First-principles data

Calculations on a 5-atom Pt cluster on bare TiC(100) (lowest flat-lying form) with r2SCAN+rVV10 yield a minimum Pt–Pt distance within the cluster of 2.64 Å, a d_min to surface C of 1.93 Å, a Σq_Bader over the cluster atoms of -1.60 e, a m_s of the cluster (Hirshfeld, net) of 0.4 Bohr magnetons and a metal–support adhesion energy of the whole cluster, with the free cluster held in its adsorbed shape (positive if bound) of 15.30 eV.